Relaxed structures from a DFT study of the etch step (*Si)GeH3 + H(g) → *Si• + GeH4(g) (H• breaking the last Ge-Si back bond, from the Ge side; once the site has reacted with 2 H2) on Si0.5Ge0.5(100)-(2×1), with one H on each dimer atom

They can include metastable forms, forms that only their symmetry keeps from distorting, and reference structures, such as a clean host or a free molecule. Many lattices were held, and may come from another functional. Learned potentials proposed many of the starting structures, and made any amorphous part.

A slab (28 Ge, 28 H and 28 Si atoms), relaxed in r2SCAN+rVV10 with the first 32 atoms held:
84
Lattice="11.0667 0 0 0 11.0667 0 0 0 22.5" pbc="T T F"
H 3.598 0.842 6.015
H 9.121 0.841 6.005
H 4.704 1.916 6.021
H 10.257 1.954 6.036
H 0.807 3.582 6.037
H 6.372 3.599 6.016
H 1.93 4.685 6.029
H 7.483 4.721 6.046
H 9.133 6.326 6.044
H 3.584 6.371 6
H 4.724 7.489 6.036
H 10.237 7.505 6.044
H 0.831 9.102 6.049
H 6.342 9.119 6.042
H 1.928 10.234 6.016
H 7.467 10.225 6.018
Ge 2.767 0 6.959
Ge 8.3 0 6.959
Si 0 2.767 6.959
Ge 5.533 2.767 6.959
Ge 2.767 5.533 6.959
Si 8.3 5.533 6.959
Si 0 8.3 6.959
Si 5.533 8.3 6.959
Si 1.383 1.383 8.343
Ge 6.917 1.383 8.343
Si 4.15 4.15 8.343
Ge 9.683 4.15 8.343
Si 1.383 6.917 8.343
Si 6.917 6.917 8.343
Ge 4.15 9.683 8.343
Ge 9.683 9.683 8.343
Si 2.735 2.775 9.697
Si 0.054 5.52 9.703
Ge 5.527 5.545 9.723
Ge 2.755 8.281 9.747
Si 8.263 8.298 9.668
Si 5.53 11.054 9.724
Ge 0.007 0.049 9.767
Ge 8.335 2.74 9.788
Ge 9.653 6.905 10.988
Ge 4.078 1.315 11.081
Si 1.383 4.134 11.115
Si 6.924 4.165 11.051
Si 1.393 9.692 11.074
Ge 6.924 9.674 11.121
Si 9.727 1.408 11.233
Ge 4.171 6.942 11.237
Ge 5.516 2.793 12.364
Si 8.276 5.536 12.355
Ge 11.014 8.36 12.367
Si 2.719 10.943 12.513
Ge 8.318 0.001 12.605
Si 0.061 2.785 12.562
Ge 2.726 5.501 12.608
Si 5.601 8.333 12.615
Ge 9.651 4.246 13.846
Si 6.999 6.839 13.836
Si 1.424 1.312 13.858
Ge 6.866 1.495 13.908
Ge 1.205 6.948 13.859
Si 9.727 9.638 13.915
Si 4.231 9.745 13.938
Ge 4.223 4.101 13.961
H 1.947 8.011 14.675
Si 5.059 0.539 15.101
Si 6.083 5.086 15.118
Si 10.505 6.056 15.147
Ge 8.782 7.79 15.137
Ge 3.262 2.198 15.151
Ge 7.806 3.35 15.155
Si 0.028 11.046 15.201
H 3.785 6.898 15.646
Ge 3.968 8.395 15.908
H 10.216 0.857 16.029
H 0.878 10.25 16.131
H 5.412 0.169 16.503
H 5.773 5.485 16.52
H 10.884 5.658 16.533
H 2.859 2.531 16.606
H 8.21 2.985 16.602
H 8.338 8.153 16.571
H 5.339 8.563 16.588
H 2.888 8.876 16.878

A slab (28 Ge, 28 H and 28 Si atoms), relaxed in r2SCAN+rVV10 with the first 32 atoms held:
84
Lattice="11.0667 0 0 0 11.0667 0 0 0 25" pbc="T T F"
H 3.598 0.842 6.015
H 9.121 0.841 6.005
H 4.704 1.916 6.021
H 10.257 1.954 6.036
H 0.807 3.582 6.037
H 6.372 3.599 6.016
H 1.93 4.685 6.029
H 7.483 4.721 6.046
H 9.133 6.326 6.044
H 3.584 6.371 6
H 4.724 7.489 6.036
H 10.237 7.505 6.044
H 0.831 9.102 6.049
H 6.342 9.119 6.042
H 1.928 10.234 6.016
H 7.467 10.225 6.018
Ge 2.767 0 6.959
Ge 8.3 0 6.959
Si 0 2.767 6.959
Ge 5.533 2.767 6.959
Ge 2.767 5.533 6.959
Si 8.3 5.533 6.959
Si 0 8.3 6.959
Si 5.533 8.3 6.959
Si 1.383 1.383 8.343
Ge 6.917 1.383 8.343
Si 4.15 4.15 8.343
Ge 9.683 4.15 8.343
Si 1.383 6.917 8.343
Si 6.917 6.917 8.343
Ge 4.15 9.683 8.343
Ge 9.683 9.683 8.343
Si 2.736 2.774 9.696
Si 0.054 5.519 9.703
Ge 5.527 5.546 9.723
Ge 2.754 8.281 9.748
Si 8.265 8.296 9.667
Si 5.53 11.053 9.725
Ge 0.004 0.05 9.767
Ge 8.332 2.743 9.788
Ge 9.654 6.903 10.987
Ge 4.076 1.312 11.081
Si 1.383 4.133 11.114
Si 6.923 4.165 11.053
Si 1.391 9.694 11.074
Ge 6.927 9.672 11.118
Si 9.726 1.411 11.233
Ge 4.173 6.943 11.237
Ge 5.515 2.789 12.362
Si 8.276 5.535 12.355
Ge 11.013 8.361 12.365
Si 2.716 10.944 12.514
Si 0.061 2.786 12.562
Ge 2.729 5.499 12.605
Si 5.604 8.333 12.613
Ge 8.32 11.066 12.603
Ge 9.648 4.244 13.845
Si 7.001 6.839 13.836
Si 1.425 1.316 13.862
Ge 6.865 1.49 13.903
Ge 1.203 6.945 13.854
Si 9.731 9.639 13.916
Si 4.233 9.746 13.933
Ge 4.226 4.101 13.959
H 1.946 8.013 14.677
Si 5.059 0.537 15.101
Si 6.086 5.083 15.117
Si 10.501 6.053 15.146
Ge 8.784 7.792 15.135
Ge 3.265 2.2 15.155
Ge 7.805 3.342 15.154
Si 0.032 11.045 15.204
H 3.786 6.89 15.627
Ge 3.972 8.387 15.892
H 10.223 0.851 16.04
H 0.885 10.244 16.127
H 5.414 0.163 16.501
H 5.776 5.48 16.519
H 10.88 5.655 16.532
H 2.864 2.533 16.61
H 8.207 2.977 16.601
H 8.338 8.155 16.568
H 5.35 8.547 16.562
H 2.904 8.866 16.876

A slab (28 Ge, 29 H and 28 Si atoms, net moment 1 μB), relaxed in r2SCAN+rVV10 with the first 32 atoms held:
85
Lattice="11.0667 0 0 0 11.0667 0 0 0 25" pbc="T T F"
H 3.598 0.842 6.015
H 9.121 0.841 6.005
H 4.704 1.916 6.021
H 10.257 1.954 6.036
H 0.807 3.582 6.037
H 6.372 3.599 6.016
H 1.93 4.685 6.029
H 7.483 4.721 6.046
H 9.133 6.326 6.044
H 3.584 6.371 6
H 4.724 7.489 6.036
H 10.237 7.505 6.044
H 0.831 9.102 6.049
H 6.342 9.119 6.042
H 1.928 10.234 6.016
H 7.467 10.225 6.018
Ge 2.767 0 6.959
Ge 8.3 0 6.959
Si 0 2.767 6.959
Ge 5.533 2.767 6.959
Ge 2.767 5.533 6.959
Si 8.3 5.533 6.959
Si 0 8.3 6.959
Si 5.533 8.3 6.959
Si 1.383 1.383 8.343
Ge 6.917 1.383 8.343
Si 4.15 4.15 8.343
Ge 9.683 4.15 8.343
Si 1.383 6.917 8.343
Si 6.917 6.917 8.343
Ge 4.15 9.683 8.343
Ge 9.683 9.683 8.343
Si 2.735 2.775 9.695
Si 0.055 5.518 9.703
Ge 5.524 5.548 9.723
Ge 2.754 8.281 9.748
Si 8.267 8.295 9.667
Si 5.531 11.053 9.725
Ge 0.004 0.051 9.767
Ge 8.33 2.744 9.789
Ge 9.655 6.902 10.989
Ge 4.078 1.315 11.078
Si 1.384 4.133 11.116
Si 6.92 4.167 11.052
Si 1.39 9.695 11.073
Ge 6.928 9.672 11.118
Si 9.724 1.411 11.232
Ge 4.171 6.944 11.239
Ge 5.513 2.791 12.363
Si 8.275 5.534 12.355
Ge 11.012 8.362 12.366
Si 2.717 10.948 12.509
Ge 8.318 0.001 12.603
Si 0.059 2.786 12.563
Ge 2.729 5.499 12.609
Si 5.603 8.334 12.613
Ge 9.645 4.243 13.847
Si 6.998 6.836 13.835
Si 1.425 1.314 13.86
Ge 6.862 1.491 13.904
Ge 1.202 6.946 13.858
Si 9.728 9.639 13.916
Si 4.229 9.749 13.928
Ge 4.226 4.101 13.964
H 1.941 8.009 14.689
Si 5.055 0.537 15.099
Si 6.084 5.084 15.123
Si 10.498 6.053 15.147
Ge 8.778 7.792 15.134
Ge 3.262 2.2 15.155
Ge 7.803 3.341 15.157
Si 0.042 11.033 15.203
H 3.794 6.884 15.593
Ge 3.988 8.374 15.893
H 10.244 0.831 16.058
H 0.905 10.221 16.11
H 5.411 0.162 16.499
H 5.763 5.485 16.525
H 10.873 5.656 16.534
H 5.374 8.529 16.545
H 2.86 2.524 16.612
H 8.211 2.971 16.6
H 8.33 8.154 16.567
H 2.923 8.862 16.874
H 3.918 6.524 17.833

A slab (28 Ge, 29 H and 28 Si atoms, net moment 1 μB), relaxed in r2SCAN+rVV10 with the first 32 atoms held:
85
Lattice="11.0667 0 0 0 11.0667 0 0 0 25" pbc="T T F"
H 3.598 0.842 6.015
H 9.121 0.841 6.005
H 4.704 1.916 6.021
H 10.257 1.954 6.036
H 0.807 3.582 6.037
H 6.372 3.599 6.016
H 1.93 4.685 6.029
H 7.483 4.721 6.046
H 9.133 6.326 6.044
H 3.584 6.371 6
H 4.724 7.489 6.036
H 10.237 7.505 6.044
H 0.831 9.102 6.049
H 6.342 9.119 6.042
H 1.928 10.234 6.016
H 7.467 10.225 6.018
Ge 2.767 0 6.959
Ge 8.3 0 6.959
Si 0 2.767 6.959
Ge 5.533 2.767 6.959
Ge 2.767 5.533 6.959
Si 8.3 5.533 6.959
Si 0 8.3 6.959
Si 5.533 8.3 6.959
Si 1.383 1.383 8.343
Ge 6.917 1.383 8.343
Si 4.15 4.15 8.343
Ge 9.683 4.15 8.343
Si 1.383 6.917 8.343
Si 6.917 6.917 8.343
Ge 4.15 9.683 8.343
Ge 9.683 9.683 8.343
Si 2.725 2.8 9.672
Si 0.051 5.524 9.708
Ge 5.533 5.534 9.727
Ge 2.756 8.275 9.747
Si 8.274 8.291 9.687
Si 5.534 11.05 9.723
Ge 11.06 0.05 9.765
Ge 8.329 2.744 9.792
Ge 4.092 1.37 11.021
Ge 9.688 6.918 11.028
Si 1.369 4.127 11.111
Si 6.932 4.164 11.073
Si 1.395 9.704 11.056
Ge 6.905 9.657 11.142
Si 9.709 1.402 11.239
Ge 4.161 6.913 11.232
Ge 5.53 2.768 12.381
Si 8.281 5.545 12.371
Ge 0.019 8.363 12.422
Si 2.729 11.02 12.411
Si 0.043 2.785 12.562
Ge 2.727 5.462 12.607
Si 5.557 8.298 12.637
Ge 8.311 11.046 12.619
Si 1.426 1.313 13.829
Si 4.145 9.787 13.799
Ge 6.821 1.421 13.944
Ge 9.642 4.242 13.861
Si 6.99 6.83 13.863
Ge 1.3 6.942 13.927
Si 9.742 9.632 13.927
Ge 4.223 4.069 13.969
H 2.223 7.87 14.766
Si 4.976 0.44 15.135
Si 6.079 5.058 15.126
Ge 8.793 7.785 15.145
Ge 3.244 2.17 15.163
Ge 7.791 3.307 15.166
Si 10.527 6.054 15.164
Si 0.087 11.01 15.192
H 0.987 10.177 16.042
H 10.336 0.801 16.1
H 4.951 8.019 16.13
H 5.346 0.034 16.522
H 5.765 5.439 16.534
H 2.817 2.508 16.61
H 8.202 2.974 16.619
H 10.861 5.647 16.559
H 8.357 8.152 16.581
H 3.186 6.55 17.081
Ge 4.012 7.81 17.314
H 3.089 9.017 17.436
H 4.836 7.652 18.587

A slab (28 Ge, 29 H and 28 Si atoms, net moment 1 μB), relaxed in r2SCAN+rVV10 with the first 32 atoms held:
85
Lattice="11.0667 0 0 0 11.0667 0 0 0 25" pbc="T T F"
H 3.598 0.842 6.015
H 9.121 0.841 6.005
H 4.704 1.916 6.021
H 10.257 1.954 6.036
H 0.807 3.582 6.037
H 6.372 3.599 6.016
H 1.93 4.685 6.029
H 7.483 4.721 6.046
H 9.133 6.326 6.044
H 3.584 6.371 6
H 4.724 7.489 6.036
H 10.237 7.505 6.044
H 0.831 9.102 6.049
H 6.342 9.119 6.042
H 1.928 10.234 6.016
H 7.467 10.225 6.018
Ge 2.767 0 6.959
Ge 8.3 0 6.959
Si 0 2.767 6.959
Ge 5.533 2.767 6.959
Ge 2.767 5.533 6.959
Si 8.3 5.533 6.959
Si 0 8.3 6.959
Si 5.533 8.3 6.959
Si 1.383 1.383 8.343
Ge 6.917 1.383 8.343
Si 4.15 4.15 8.343
Ge 9.683 4.15 8.343
Si 1.383 6.917 8.343
Si 6.917 6.917 8.343
Ge 4.15 9.683 8.343
Ge 9.683 9.683 8.343
Si 2.736 2.775 9.695
Si 0.055 5.519 9.703
Ge 5.525 5.547 9.723
Ge 2.754 8.281 9.748
Si 8.266 8.296 9.667
Si 5.531 11.053 9.725
Ge 0.004 0.051 9.767
Ge 8.331 2.744 9.789
Ge 9.654 6.903 10.988
Ge 4.078 1.314 11.079
Si 1.383 4.132 11.114
Si 6.921 4.167 11.054
Si 1.39 9.695 11.072
Ge 6.928 9.672 11.119
Si 9.724 1.411 11.233
Ge 4.173 6.944 11.238
Ge 5.517 2.788 12.364
Si 8.275 5.535 12.356
Ge 11.012 8.362 12.364
Si 2.716 10.947 12.509
Ge 8.32 0 12.606
Si 0.059 2.786 12.562
Ge 2.729 5.498 12.606
Si 5.604 8.334 12.614
Ge 9.647 4.244 13.847
Si 7 6.839 13.838
Si 1.424 1.315 13.859
Ge 6.862 1.487 13.909
Ge 1.204 6.946 13.854
Si 9.731 9.639 13.917
Si 4.229 9.747 13.93
Ge 4.226 4.099 13.96
H 1.945 8.017 14.675
Si 5.054 0.532 15.103
Si 6.086 5.083 15.119
Si 10.5 6.055 15.146
Ge 8.782 7.794 15.137
Ge 3.263 2.197 15.154
Ge 7.805 3.342 15.158
Si 0.045 11.034 15.204
H 3.811 6.868 15.546
Ge 4 8.349 15.888
H 10.248 0.83 16.062
H 0.912 10.223 16.106
H 5.407 0.157 16.504
H 5.769 5.486 16.52
H 10.881 5.658 16.532
H 5.393 8.509 16.522
H 2.859 2.528 16.608
H 8.21 2.979 16.604
H 8.34 8.157 16.571
H 2.934 8.808 16.881
H 4.164 6.764 17.884

A slab (27 Ge, 25 H and 28 Si atoms, net moment 1 μB), relaxed in r2SCAN+rVV10 with the first 32 atoms held:
80
Lattice="11.0667 0 0 0 11.0667 0 0 0 25" pbc="T T F"
H 3.598 0.842 6.015
H 9.121 0.841 6.005
H 4.704 1.916 6.021
H 10.257 1.954 6.036
H 0.807 3.582 6.037
H 6.372 3.599 6.016
H 1.93 4.685 6.029
H 7.483 4.721 6.046
H 9.133 6.326 6.044
H 3.584 6.371 6
H 4.724 7.489 6.036
H 10.237 7.505 6.044
H 0.831 9.102 6.049
H 6.342 9.119 6.042
H 1.928 10.234 6.016
H 7.467 10.225 6.018
Ge 2.767 0 6.959
Ge 8.3 0 6.959
Si 0 2.767 6.959
Ge 5.533 2.767 6.959
Ge 2.767 5.533 6.959
Si 8.3 5.533 6.959
Si 0 8.3 6.959
Si 5.533 8.3 6.959
Si 1.383 1.383 8.343
Ge 6.917 1.383 8.343
Si 4.15 4.15 8.343
Ge 9.683 4.15 8.343
Si 1.383 6.917 8.343
Si 6.917 6.917 8.343
Ge 4.15 9.683 8.343
Ge 9.683 9.683 8.343
Si 2.725 2.798 9.672
Si 0.05 5.525 9.706
Ge 5.532 5.535 9.727
Ge 2.755 8.277 9.746
Si 8.275 8.292 9.689
Si 5.534 11.051 9.722
Ge 11.06 0.049 9.765
Ge 8.33 2.743 9.791
Ge 4.093 1.368 11.023
Ge 9.694 6.921 11.03
Si 1.365 4.124 11.107
Si 6.934 4.166 11.069
Si 1.397 9.706 11.058
Ge 6.906 9.661 11.141
Si 9.709 1.402 11.239
Ge 4.16 6.916 11.231
Ge 5.534 2.768 12.377
Si 8.282 5.547 12.366
Ge 0.026 8.366 12.429
Si 2.733 11.018 12.418
Si 0.04 2.784 12.563
Ge 2.722 5.462 12.597
Si 5.557 8.304 12.633
Ge 8.312 11.049 12.622
Si 1.426 1.315 13.83
Si 4.147 9.782 13.812
Ge 6.821 1.427 13.947
Ge 9.634 4.242 13.86
Si 6.992 6.836 13.85
Ge 1.302 6.935 13.932
Si 9.744 9.635 13.928
Ge 4.222 4.071 13.955
H 2.235 7.836 14.789
Si 4.977 0.445 15.139
Si 6.062 5.08 15.118
Ge 8.793 7.786 15.138
Ge 3.246 2.177 15.159
Ge 7.775 3.323 15.17
Si 10.522 6.051 15.159
Si 0.085 11.016 15.195
H 0.98 10.182 16.049
H 10.333 0.808 16.099
H 5.35 0.051 16.528
H 5.72 5.493 16.511
H 2.82 2.526 16.603
H 8.186 2.988 16.622
H 10.853 5.646 16.555
H 8.356 8.15 16.575
